We ran r²SCAN ΔSCF on r²SCAN+rVV10 geometries on a surface Ta atom (bonded to 6 O; 3.8 Å below the adsorbate-free surface's top heavy atom) beside intact adsorbed HfCl4 on amorphous Ta2O5 bearing 4.7 OH groups per square nanometer (adsorbed at a surface density of 0.79 × 10¹⁴ per cm²) (remark: its lab check passed, but had no case like this; one small patch, and a learned potential made the glass; the surface is metastable, as it has a lower form; less sure for a transition metal in a compound) and found that its Ta 4f7/2 binding energy shift relative to the substrate peak is -0.11 eV, its Ta 4f7/2 initial-state shift vs. the substrate line is -0.17 eV and its final-state contribution to the Ta 4f7/2 core-level shift relative to the substrate peak is 0.06 eV.
We ran PBEsol on HSE06 geometries on magnesium replacing boron neighboring oxygen replacing nitrogen (MgB–ON) in h-boron nitride (at the measured lattice, charge +1, spin 1/2, about Cs symmetry, nucleus: N with 3 B at 1.44 to 1.45 Å, 2.43 Å from the atom with the most spin, mean of 2 alike, the lower in isotropic coupling's size of 2 such) and found that its a_iso(¹⁴N) is 4.49 MHz, its ¹⁴N anisotropic hyperfine constant b (A∥ = a + 2b) is 1.98 MHz and its net unpaired spin inside the atomic Voronoi polyhedron is 0.034 electrons.
When the second intermediate in the aqueous cleavage of the Si-Si bond of SiF3-SiH2PH2 (a cluster model of phosphorus-doped silicon) by OH⁻ (3 further explicit waters, etchant at 1 mol/L, associative path; at this point: with the bond broken and a new group on the center) is calculated with ωB97M-V/SMD//B3LYP-D4, the q_IAO(central Si) is 2.12 e, the q_IAO(leaving Si) is -0.22 e and the Wiberg bond index of the newly formed Si–O bond is 0.90.
When an O atom (bonded to 2 Ga and 1 Zn at 1.79 to 1.97 Å) in amorphous gallium-zinc oxide (5:1 Ga:Zn) (defect-free, melt-quenched sample 8) is calculated with HSE06 on r²SCAN geometries (remark: such values missed their lab check; a learned potential made the glass), the ¹⁷O quadrupolar coupling constant C_Q is 5.82 MHz.
When sulfur replacing oxygen neighboring an interstitial sodium atom (S_O–Na_i) in alpha-quartz silica (charge-state-specific ground-state geometry) is calculated with DD-r²SCAN (remark: depends on the cell's size; not checked against measurements), the ΔV_rel (q = -1, EF = EV) is 43.9 Å³, the relaxation volume in charge state -1 with the Fermi level at the conduction band minimum is 23.2 Å³, the formation energy shift per percent of tensile biaxial (001) strain, q = -1, at EF = EV is -159 meV/%, the dE_f/dε for uniaxial stress ∥ [100] (ε > 0 in tension, q = -1, EF = E_VBM, min. over orientations) is -108 meV/% and the maximum strain derivative of the defect formation energy over orientations, uniaxial tension along [100], charge state -1, Fermi level at the VBM is -33 meV/%.
When the gas-phase protolysis Ir(EtCp)(CO)2 + CH3OH → Ir(CH3O)(CO)2 + EtCpH (EtCpH: 1-ethylcyclopentadiene) is calculated with PW6B95-D3(BJ)//ωB97X-D3(BJ) (remark: the same calculation in ωB97M-V missed its lab check on transition metals' reaction enthalpies), the enthalpy of reaction at 298 K is 161.2 kJ/mol.
We ran rev-vdW-DF2 on the reaction AlH(N(CH3)3)* → Al(N(CH3)3)* + H* on Al/Cu-terminated η2-CuAl(001) (axes b < c < a) (remark: this method missed its lab check) and found that its Ea from the adsorbed reactant is 0.65 eV.
When adsorbed CH3CHI on Ru(0001) with preadsorbed PF3 at 2.9 per nm² (surface cell area 1.02 nm²) is calculated with optB88-vdW//rev-vdW-DF2 (remark: the same calculation in rev-vdW-DF2 missed its lab check on clean surfaces; an adsorbed state may be short-lived), the reaction energy to form it from the gases CH4, HI and H2 is 1.76 eV and the ΔΔE_ads vs. clean surface (positive = weaker binding) is -0.24 eV.
When the reaction Ir(cyclo[CCH2CH2CHCHCH2CH2CH])(EtCp)* → Ir(EtCp)* + cyclo[CCH2CH2CHCHCH2CH2CH]* on Ir(211) is calculated with harmonic transition-state theory on optB88-vdW//rev-vdW-DF2 (remark: the same calculation in rev-vdW-DF2 missed its lab check on barriers; an adsorbate's ring lies on the surface, and has nearly left its metal; the saddle has no imaginary mode on a rigid slab), the log10 of the rate constant of the forward reaction in s⁻¹ at 200 °C is 10.3, the log10 of the rate constant of the forward reaction in s⁻¹ at 300 °C is 10.8, the log10 of the rate constant of the forward reaction in s⁻¹ at 400 °C is 11.1 and the log10(k_rev/s⁻¹) at 300 °C, per site at unit coverages is 6.1.
When the reaction PH2C(CH3)3(g) → PHC(CH3)3* + H* (dissociative adsorption; PHC(CH3)3 goes to the Si rest atom and H to the Si adatom) at an adatom and the nearest rest atom (bare Si and bare Si) on clean (111) surface of silicon in its 2×2 adatom reconstruction (1.54 nm² surface cell) is calculated with HSE06-D3(BJ)//r²SCAN+rVV10 (remark: not checked against measurements), the E(product) − E(separated reactants) is -2.35 eV.
We ran HSE06 hybrid DFT on cadmium replacing germanium (CdGe) in tetragonal germanium dioxide (charge 0, spin 1, about D2h symmetry, nucleus: O with 3 Ge at 1.88 to 1.89 Å, 4.36 Å from the atom with the most spin, mean of 2 alike) and found that its isotropic hyperfine interaction with the oxygen-17 nucleus is -4.00 MHz, its uniaxial hyperfine constant b of the oxygen-17 nucleus (A∥ = a + 2b) is -3.67 MHz, its oxygen-17 quadrupole coupling constant (QCC) is 8.15 MHz, its EFG asymmetry (Vxx − Vyy)/Vzz is 0.15, its net unpaired spin inside the atomic Voronoi polyhedron is 0.039 electrons and its local s-channel spin population (PAW-sphere projection) is 0.001 electrons.
When the gas-phase reaction MoH2Cp2 + Si(NH2)4 → MoH2(NH2)Cp + Si(NH2)3(cyclo[CHCHCHCHCH]) (second reactant: a molecular model of an amino group; surface modeled: silicon nitride) is calculated with transition-state theory with Eckart tunneling on ωB97M-V//ωB97X-D3(BJ) (remark: not checked against measurements; another of the model's groups binds in the highest saddle, which may lie too low; a lower saddle may exist), the log₁₀ reaction probability per collision (100 °C, high-pressure limit) is -40.7, the log₁₀ reaction probability per collision (200 °C, high-pressure limit) is -33.5, the log₁₀ reaction probability per collision (300 °C, high-pressure limit) is -28.8 and the log₁₀ reaction probability per collision (400 °C, high-pressure limit) is -25.4.
We ran PW6B95-D3(BJ)//ωB97X-D3(BJ) on the gas-phase protolysis TiCpCl3 + HI → TiCl3I + CpH (remark: the same calculation in ωB97M-V missed its lab check on activation energies) and found that its singlet TS enthalpy relative to isolated reactants (T = 298 K) is 137.6 kJ/mol.
When an N vacancy with added O near the interface of Al2O3 on Al0.25Ga0.75N(0001) (1.5 Å into the Al0.25Ga0.75N from interface 1, the Ga face, (0001), of Al0.25Ga0.75N against Al2O3) is calculated with HISS (remark: one site in one model; a metastable level in HSE06; the same calculation in HSE06 missed its lab check), the 0/-1 CTL relative to the Al0.25Ga0.75N VBM is 4.03 eV.
When a ferroelectric Pca2_1 Hf0.5Zr0.5O2(001) film sandwiched between N-terminated TiN(111) electrodes under short-circuit conditions (8 cation planes thick, ordered alloy, rock-salt TiN strained to fit the film, abrupt single-domain model, polarization counted from cubic fluorite, with 1 O added for each outermost cation at its top interface, polarized toward the top interface) is calculated with LDA on r²SCAN+rVV10 geometries (remark: not checked against measurements; an electrode reconstructed; an electrode reconstructed in the reference capacitor; includes any change in the interface's reconstruction), the O insertion energy at the stoichiometric interface (μO from O2 at 0 K, no correction applied) is -2.51 eV per O added.
We ran RPBE on r²SCAN geometries on diffusion of interstitial cadmium in titanium disilicide [Fddd, no. 70] (lattice constants ordered as a < b < c) (remark: not checked against measurements) and found that its diffusion barrier along [100] is 0.93 eV, its 3D migration barrier is 1.05 eV and its transition-state solution energy of Cd, highest saddle, vs. elemental bulk Cd is 5.27 eV.
We ran RPBE on a 6-atom Ta cluster on bare ZrN(100) (lowest form found, unreacted with the surface) (remark: the same calculation in r2SCAN+rVV10 missed its lab check; a larger cell may hold a lower, longer shape) and found that its Eb/n relative to isolated adatoms (positive = attractive) is 1.86 eV, its energy per atom above the bulk-metal reference is 1.64 eV, its average binding energy per atom of the supported cluster, free-atom reference (positive = bound) is 5.84 eV, its dissociation energy into adsorbed 4-atom and 2-atom clusters is 2.01 eV and its dissociation energy into adsorbed 3-atom and 3-atom clusters is 3.77 eV.
When carbon replacing oxygen neighboring niobium replacing hafnium (CO–NbHf) in baddeleyite-type hafnium oxide (charge -2, spin 1/2, on the O site with 4 Hf at a mean 2.20 Å, about C1 symmetry, nucleus: Hf with 6 O at 2.06 to 2.27 Å and 1 C at 2.20 Å, 3.43 Å from the atom with the most spin) is calculated with PBEsol on HSE06 geometries, the net unpaired spin inside the atomic Voronoi polyhedron is 0.018 electrons.
When aqueous Ti-O scission with OH⁻ as the etching species (TiF3-OTi(OH)3 cluster for TiO2) (3 more waters included explicitly, 1 mol dm⁻³ etchant, proceeds by hydrolysis) is calculated with ωB97M-V/SMD//B3LYP-D4 (remark: this method missed its lab check; includes the metal's uptake of water; the metal may hold too few waters; forms with a further bridge, which can be much lower, were left out), the electronic energy of the reactant complex relative to the isolated reactants is -181.6 kJ/mol and the Eel(product complex) − Eel(separated reactants) is -159.1 kJ/mol.
When O atoms randomly occupying interstitial sites in cobalt monosilicide [P2_13, no. 198] (3.1 per 100 host sites, ferromagnetic initial configuration) is calculated with LDA on PBEsol geometries, the N(EF) is 0.27 states/(eV atom).
When the recoil ejection of Zn from the surface of non-crystalline InGaZnO4 with OH, rearranged, then with 3.4 chlorine per nm² replacing OH (kick along the outward normal to the Zn atom, which has 3 Zn-O and 1 Zn-Cl bonds to the surface and lies 1.79 Å below the highest atom, 1.16 nm² cell at 0 K, one trajectory after a recoil of 14.59 eV, the departing fragment being the kicked atoms with any ligands that hung on them, less any that have broken away) is calculated with r²SCAN molecular dynamics (remark: a learned potential made the glass), the spin moment integrated in the departing fragment's atomic spheres at 66.41 fs is 0.17 Bohr magnetons, the spin moment integrated in the departing fragment's atomic spheres at 81.41 fs is 0.27 Bohr magnetons, the spin moment integrated in the departing fragment's atomic spheres at 96.41 fs is 0.32 Bohr magnetons, the spin moment integrated in the departing fragment's atomic spheres at 114.41 fs is 0.30 Bohr magnetons, the spin moment integrated in the departing fragment's atomic spheres at 135.41 fs is 0.27 Bohr magnetons and the spin moment integrated in the departing fragment's atomic spheres at 165.41 fs is 0.33 Bohr magnetons.
When an O atom (bonded to 3 In; 2.45 Å from the defect) at interstitial H (charge -1; as a hydroxyl; nearest metals In at 2.6 Å, In at 2.7 Å, In at 3.2 Å, In at 3.2 Å and In at 3.4 Å) in amorphous indium-zinc oxide (1:1 In:Zn) is calculated with HSE06 on r²SCAN geometries (remark: such values missed their lab check; a learned potential made the glass; it may ionize in a larger cell; metals trap two of the electrons, and in HSE06 such forms are almost never as stable as charge +1), the ¹⁷O quadrupolar coupling constant C_Q is -3.56 MHz.
When bismuth replacing silicon (BiSi) in sinoite (disilicon dinitride oxide) (spin magnetic moments of 0 and 1 μB in charge states +1 and 0, respectively) is calculated with DD-r²SCAN (remark: such values missed their lab check), the luminescence band width at 0 K for capture of an electron by the defect with charge +1 is 0.53 eV and the 0 K emission peak width (FWHM) for capture of a VBM hole by the 0 charge state is 0.55 eV.
When a periodically ordered alloy containing 1 Si_Ge per 16 Ge lattice sites in germanium [Fd-3m, no. 227] (neutral Ge15Si supercell, space group F-43m, (111)[11-2] shear, all other stress components relaxed) is calculated with GGA-PBEsol (remark: not checked against measurements; earlier instabilities weren't tested), the theoretical strength in shear τth (first local maximum of the Cauchy stress) is 4.84 GPa, the shear strain (engineering) at peak stress is 24.5 % and the Δτ_ideal/τ_ideal(pure host) is 2.3 %.
We ran ωB97M-V//ωB97X-D3(BJ) on gaseous AsMe(NHtBu) (name: (tert-butylamido)(methyl)arsenic) (remark: not checked against measurements) and found that its first adiabatic ionization energy is 6.31 eV.
When diffusion of the interstitial F in bulk θ-CuAl2 is calculated with r2SCAN meta-GGA (remark: this method missed its lab check), the migration energy is 0.26 eV.
When Si-doped GaP (F-43m, 7.7×10²⁰ cm⁻³, 3.12% of P sites substituted) (periodic charge-neutral doping, pristine r2SCAN lattice constants, SOC not included) is calculated with HSE06 on r²SCAN geometries (remark: not checked against measurements), the dopant-induced VB edge shift (host-core reference) is 0.191 eV, the spectral weight retained by the valence band edge is 90 %, the Si contribution to the valence band maximum is 5.8 %, the conduction-band shift ΔEc relative to the undoped crystal, aligned at the host cores is 0.038 eV, the unfolded spectral weight of the conduction band minimum is 99 % and the Si contribution to the conduction band minimum is 0.6 %.
We ran a mean-field microkinetic model on optB88-vdW//rev-vdW-DF2 (worse than guessing on published processes) on thermal ALD of NiAl on Al-terminated NiAl(100) from Ni(dmap)2, then Al(CH3)3 (doses: 10 Pa for 2 s then 100 Pa for 10 s, with 5 s purges, dmap: 1-dimethylamino-2-propoxide) (remark: this model missed its lab check; growth from the precursor alone may be false; the precursor already loosens a ligand as it lands; the model has no sink for the precursor's carbon, so any that stays limits growth; saturation is unsure, as dense layers rebuild the surface; the cycles deposit an excess of the co-reactant's metal, with solid C favoured; the co-reactant alone keeps depositing its own metal) and found that its net per-cycle Al growth at 400 °C is 2.9 atoms/nm² and its net per-cycle Ni growth at 400 °C is 0.00 atoms/nm².
When the reaction Co(CH2CHCH2)(CO)3(g) + Si2Cl6(g) + 2 H2(g) → CoSi2(s) + 3/2 C2H2(g) + 3 CO(g) + 6 HCl(g) is calculated with ωB97M(2) with measured sublimation enthalpies and rev-vdW-DF2's formation energy of the solid (remark: the same calculation in ωB97M-V missed its lab check), the ΔH_298K for the reaction is 9.58 eV.
When an MFM capacitor at V = 0 (film: Pca21 Hf0.5Zr0.5O2 (001), both electrodes: W (110)) (bcc W strained to fit an ordered-alloy film of 8 cation layers, sharp interfaces, single domain, P defined relative to cubic fluorite, top-electrode interface with 100% Sc substitution in the outermost cation layer and 1/2 O removed per substituent, poled toward the top electrode) is calculated with LDA on r²SCAN+rVV10 geometries (remark: not checked against measurements; the film became distorted at an interface), the shift in the top-electrode electron injection barrier, referenced to the stoichiometric interface is -1.10 eV.
When phosphorus replacing silicon neighboring phosphorus replacing silicon (PSi–PSi) in hafnium silicate [I4_1/amd, no. 141] (charge -1, spin 1/2, about C1 symmetry, nucleus: Si with 4 O at 1.61 to 1.63 Å, 5.48 Å from the atom with the most spin) is calculated with r²SCAN on HSE06 geometries (remark: this charge is never the stable one; the isotropic part lacks core polarization), the Fermi-contact hyperfine coupling a for silicon-29 is -2.39 MHz and the b(²⁹Si) (A∥ = a + 2b) is -0.23 MHz.
When the reaction Si-C + H2S → Si-SH + H-C of one molecule with one Si-C bond in hydrogenated amorphous silicon-carbon alloy (a-SiC:H) with 42 at.% H (model composition Si40C44H60) (for the bond with the lowest-energy transition state found) is calculated with r²SCAN on r²SCAN+rVV10 geometries (remark: barely checked against measurements; the glass is a bond-switching model; probably about 0.2 eV too low, to judge by coupled cluster on molecules), the ETS − E(lowest state of the molecule beside the bond) is 1.04 eV.